[a collision-limit estimate on PBE0-D3(BJ)] gas-phase reaction GeF2Cl2 → GeFCl2 + F (remark: not checked against measurements): log10 of an upper bound on the high-pressure rate constant in s⁻¹ (200 °C) = -35.9, log10 of an upper bound on the high-pressure rate constant in s⁻¹ (300 °C) = -26.5, log10 of an upper bound on the high-pressure rate constant in s⁻¹ (400 °C) = -20.0
[r2SCAN+rVV10//rev-vdW-DF2] AlH(CH3)2F* + TaF4* → Ta(CH3)F4* + AlH(CH3)F* step on the (110) surface of Al3Ta with Al termination (remark: this method puts whole depositions too far uphill): reaction energy (each species adsorbed separately) = -0.25 eV
[r2SCAN] InP (F-43m, No. 216), uniaxial tension along [100] superimposed on a constant hydrostatic pressure of 8 GPa, other stress components relaxed, stress and strain relative to the hydrostatic state (remark: past the first instability in r2SCAN): true tensile stress (at 33.8% tensile strain) = 23.9 GPa, true tensile stress (at 35% tensile strain) = 23.1 GPa
[rev-vdW-DF2] CHNC(CH3)NC* + O* -> CNC(CH3)NC* + OH* on Ru (0001): C-H distance in the transition state (breaking bond) = 1.48 Å, H-O distance in the transition state (forming bond) = 1.30 Å, magnitude of the transition state's imaginary frequency (rigid slab) = 1611 cm-1, net Bader charge on the adsorbate in the transition state = -1.69 e, zero-point correction to the forward barrier = -0.17 eV
[LAK on r2SCAN geometries] amorphous In-Ga-Zn oxide (In:Ga:Zn = 10:1:1), O atom (bonded to 2 In and 1 Ga at 1.88 to 2.08 Å), defect-free, quenched sample 2 (remark: such values missed their lab check; a learned potential made the glass): quadrupole coupling C_Q of ¹⁷O = 2.06 MHz
[ωB97X-D3(BJ)] gaseous TiCl2(OH)⁻, triplet, anion of: dichloro(hydroxo)titanium (remark: a structure keeps a stray imaginary mode): Hirshfeld charge on the Ti atom = 0.15 e, Hirshfeld charge on each Cl atom = -0.42 e, Hirshfeld charge on the hydroxo ligand = -0.30 e, Hirshfeld spin population on the Ti atom = 1.88, Hirshfeld spin population on each Cl atom = 0.05, Hirshfeld spin population on the hydroxo ligand = 0.02
[LAK on r2SCAN geometries] amorphous In-Ga-O with In:Ga = 1:1, O atom (bonded to 1 In and 2 Ga; 2.81 Å from the defect) at an O vacancy holding one H (charge -1; as H on metal; the missing O was bonded to 1 In and 2 Ga; nearest metals Ga at 1.9 Å, Ga at 2.1 Å, In at 2.2 Å, In at 3.5 Å and Ga at 3.7 Å) (remark: such values missed their lab check; a learned potential made the glass; metals trap two of the electrons, and in HSE06 such forms are almost never as stable as charge +1): quadrupole coupling C_Q of ¹⁷O = 4.80 MHz
[transition-state theory on HSE06-D3(BJ)//r2SCAN+rVV10] a-MoO3 with 4.1 OH/nm² (Mo native oxide model), reaction H2 → H* + H*, A = 1.46 nm², P = 10 Pa (remark: r2SCAN+rVV10 missed its lab check on barriers; one patch of a glass that a learned potential made; the product can fall back, so it assumes a further step that takes 1 s; with estimated vibrations): log10 of the net rate per site in s⁻¹, ignoring competing reactions (150 °C) = -22.8, log10 of the net rate per site in s⁻¹, ignoring competing reactions (250 °C) = -20.6, log10 of the net rate per site in s⁻¹, ignoring competing reactions (350 °C) = -19.1, log10 of the net rate per site in s⁻¹, ignoring competing reactions (450 °C) = -18.1
[binary-encounter-Bethe (BEB) theory on Hartree-Fock orbitals with an ωB97M-V threshold] gaseous Zr(NMe2)2(OH), name: bis(dimethylamido)(hydroxo)zirconium (remark: not checked against measurements; Hartree-Fock's electronic state may differ from DFT's): total electron-impact ionization cross section at 8 eV = 0.715 Å², total electron-impact ionization cross section at 10 eV = 1.43 Å², total electron-impact ionization cross section at 12 eV = 2.39 Å², total electron-impact ionization cross section at 15 eV = 4.32 Å², total electron-impact ionization cross section at 20 eV = 8.74 Å², total electron-impact ionization cross section at 30 eV = 15.3 Å²
[harmonic transition-state theory on RPBE//rev-vdW-DF2] formation of cyclo[CCH2CH2CH(O)CHCH2CH2CH]* and H* from cyclo[CH(O)CH2CH2CHCHCH2CH2CH]* on the Rh(211) facet: log10 of the forward rate constant in s⁻¹ (200 °C) = 9.0, log10 of the forward rate constant in s⁻¹ (300 °C) = 9.7, log10 of the forward rate constant in s⁻¹ (400 °C) = 10.2, log10 of the backward rate constant in s⁻¹ (300 °C, per site at unit coverages) = 7.0
[r2SCAN-D4//ωB97X-D3(BJ)] the gas-phase dissociative electron attachment e⁻ + Sn(CH2tBu)Cl3 → SnCl3 + CH2tBu⁻ (remark: not checked against measurements): thermochemical threshold energy at 0 K = 2.61 eV
[one-shot HSE06 on r2SCAN+rVV10 orbitals and geometries] a free-standing (-111) film of 5 cation layers cut from monoclinic (P21/c) HfO2, with 1 HCl taken up on each face per 44 Å² cell (remark: not checked against measurements; sensitive to the arrangement of H): change in ionisation energy from the bare film (from the bulk band edge, mean of both faces) = 0.11 eV
[RPBE-D3//r2SCAN+rVV10] hydroxylated α-Al2O3(0001) (15.3 bridging OH per nm²) with adsorbed HO2, molecular adsorption, coverage 0.73 nm⁻² (remark: not checked against measurements): adsorption energy (negative if bound) = -0.92 eV
[ωB97M-V//ωB97X-D3(BJ)] the gas-phase dissociation AsCl2(SH)⁻ → AsCl(SH)⁻ + Cl (remark: not checked against measurements): dissociation energy at 0 K = 3.13 eV
[DD-PBE0 on HSE06 geometries] cubic GaP, gallium vacancy (V(Ga)), charge -2, spin 1/2, about C3v symmetry, nucleus: Ga with 4 P at 2.36 to 2.39 Å, 2.36 Å from the atom with the most spin, mean of 3 alike: net spin on the atom (in its Voronoi cell) = 0.011 electrons
[r2SCAN] amorphous InGaZnO4, O atom (bonded to 1 In, 1 Ga and 1 Zn; 3.56 Å from the defect) at interstitial H (charge +1; as a hydroxyl; nearest metals Zn at 2.5 Å, Zn at 2.5 Å, In at 2.6 Å, In at 2.8 Å and In at 3.1 Å) (remark: such values missed their lab check; a learned potential made the glass; includes a lasting rearrangement of the glass): quadrupole coupling C_Q of ¹⁷O = 5.00 MHz, field-gradient asymmetry η = 0.58
[transition-state theory on r2SCAN+rVV10] methylated silica glass (SiCOH) with three Si atoms per methyl group (simulation cell Si30C10O55H30), one CH4 molecule (remark: not checked against measurements; the glass is a bond-switching model; uncertain by an order of magnitude or more; a real film may be far more permeable; in some cells a lower path may be missing): log10 of the permeability in mol/(m s Pa) (dilute gas, 25 °C, median over 5 cells) = -24.7, log10 of the permeability in mol/(m s Pa) (dilute gas, 200 °C, median over 5 cells) = -20.9, log10 of the permeability in mol/(m s Pa) (dilute gas, 400 °C, median over 5 cells) = -18.9
[optB88-vdW//rev-vdW-DF2] reaction Mo((CH3)3CN)2(N(CH3)2)2* → Mo(CH3C(CH2)(CH3)N)((CH3)3CN)(N(CH3)2)2* + H* on Mo(110) precovered with 9.1 O per nm², simulation cell of 1.75 nm² in the surface plane (remark: the same calculation in rev-vdW-DF2 missed its lab check on clean surfaces' barriers): energy of the transition state relative to the gas-phase reactant = -1.69 eV, energy of the transition state less that on the clean surface, both relative to the gas = 2.13 eV
[HSE06] substitutional Ru on the S site in freestanding 2H-MoS2 monolayer (remark: a charge is only barely stable): most stable charge with Fermi level in mid gap = 0.00 e, highest stable charge = 1 e, lowest stable charge = -1 e
[r2SCAN on HSE06 geometries] wurtzite GaN (P63mc), P on N's site, charge +1, spin 1/2, about C1 symmetry, nucleus: Ga with 3 N at 1.93 Å and 1 P at 2.23 Å, 2.23 Å from the atom with the most spin (remark: the isotropic part lacks core polarization; in a test radical the isotropic part was over 25% off the all-electron value): isotropic ⁶⁹Ga hyperfine coupling a = -40.2 MHz, axial ⁶⁹Ga hyperfine coupling b (A∥ = a + 2b) = -1.85 MHz
[RPBE//rev-vdW-DF2] Co(PF3)2 on the Al/Co-terminated (110) surface of CoAl (remark: the same calculation in rev-vdW-DF2 missed its lab check): formation energy (against Co(s), HF(g), PH3(g) and H2(g)) = -2.83 eV
[ωB97M-V//r2SCAN+rVV10] CHF3 on OH-terminated 4H-SiC(0001), all top-layer Si dangling bonds capped by OH, molecular adsorption, coverage 1.02 nm⁻² (remark: not checked against measurements; an idealized termination): adsorption energy (negative if bound) = -0.25 eV
[ωB97M-V/SMD//B3LYP-D4] F⁻-induced Si–O bond scission in the SiO2 model cluster Si(OSiH3)2Cl-OSiH3 in water, associative pathway, 3 additional explicit waters, etchant concentration 1 mol/L (remark: this method missed its lab check): Gibbs energy of the reactant complex relative to the separated reactants (25 °C) = 29.5 kJ/mol, Gibbs energy of the first transition state relative to the separated reactants (Si-F forms, 25 °C) = 34.8 kJ/mol, Gibbs energy of the intermediate relative to the separated reactants (adduct, 25 °C) = -2.5 kJ/mol, Gibbs energy of the second transition state relative to the separated reactants (Si-O breaks, 25 °C) = 89.0 kJ/mol, Gibbs energy of the product complex relative to the separated reactants (25 °C) = 11.4 kJ/mol
[PBEsol] Cr/Ir(111) surface alloy with 0.25 ML Cr in the top layer (remark: the added element's arrangement is assumed): d-band centre of top-layer Cr relative to the Fermi level = -0.11 eV, d-band centre of top-layer Ir relative to the Fermi level = -2.12 eV
[r2SCAN] Sb_Si substitutional defect at the (103) symmetric [010]-tilt grain boundary in C11b WSi2, 1.00 nm² per solute atom (remark: not checked against measurements): segregation energy from a substitutional site in bulk WSi2 (negative if bound) (most stable site) = -0.44 eV
[HSE06] bixbyite In2O3, iridium on the indium site (Ir(In)), at the 8a Wyckoff position with 6 O nearest neighbours, average distance 2.18 Å (remark: a lower state may be missing): emission width at 300 K (electron capture at charge +2) = 0.56 eV
[r2SCAN] a-In–Ga–Zn–O with cation ratio In:Ga:Zn = 2:1:3, O atom (neighbours Ga at 1.86 Å (which has 3 O), Zn at 2.02 Å (5 O), In at 2.39 Å (6 O), In at 2.41 Å (6 O); 2.91 Å from the defect) at an O vacancy (charge +1; the missing O was bonded to 1 In, 1 Ga and 2 Zn; nearest metals Ga at 1.8 Å, Zn at 2.2 Å, Zn at 2.3 Å, In at 2.5 Å and Zn at 3.5 Å) (remark: a learned potential made the glass; this form is never the stable one in HSE06): net s spin on the atom (in its PAW sphere) = 0.004 electrons, net p spin on the atom (in its PAW sphere) = 0.055 electrons
[dielectric-dependent range-separated hybrid r2SCAN] Ga vacancy in freestanding monolayer GaTe (remark: a further charge may be stable): most stable charge with Fermi level in mid gap = -1 e, highest stable charge = 1 e, lowest stable charge = -1 e
[transition-state theory on HSE06-D3(BJ)//r2SCAN+rVV10] amorphous Si2N2O slab bearing NH2 (1.7 nm⁻²), OH (3.4 nm⁻²) and NH (3.4 nm⁻²), reaction O-H* + SiHCl3 → O-SiHCl2* + HCl, A = 1.18 nm², P = 10 Pa (remark: not checked against measurements; its edge-sharing tetrahedra may be unusually reactive; one patch of a glass that a learned potential made; the adsorbed by-product has given its proton to another atom; the slab has a lower form): Arrhenius activation energy of desorption of the gaseous product (250 °C) = 0.64 eV, log10 of the rate constant of desorption of the gaseous product in s⁻¹ (250 °C) = 9.9
[r2SCAN] Pt (Fm-3m, No. 225), carbon hopping between interstitial positions, rate-limiting transition state for 3D diffusion, C adjacent to 4 Pt (remark: run without spin, though r2SCAN would give the crystal moments): Bader charge of C = -0.23 e, Bader volume of C = 6.6 Å³
[DD-RSH-CAM] zincblende CdS, ruthenium at an interstitial site (Ru(i)) (remark: a lower state may be missing; a further charge may be stable; this method missed its lab check): highest stable charge = 3 e, lowest stable charge = 0.00 e
[optB88-vdW//rev-vdW-DF2] Ti(NH)Br2(ads) → TiBr2(ads) + NH(ads) on mixed-terminated (N/Ti) TiN(100) (remark: this method puts whole depositions too far uphill): reaction energy (each species adsorbed separately) = 1.91 eV